According to HSE06 on r²SCAN geometries, an O atom (bonded to 1 In, 2 Ga and 1 Zn; 3.48 Å from the defect) at interstitial H (charge +1; as a hydroxyl; nearest metals Ga at 2.4 Å, Zn at 2.5 Å, In at 2.9 Å, Zn at 2.9 Å and Zn at 3.0 Å) in low-density non-crystalline InGaZnO₄ (mass density 5.24 g/cm³) (remark: such values missed their lab check; a learned potential made the glass; includes a lasting rearrangement of the glass) has a C_Q(¹⁷O) of 2.80 MHz.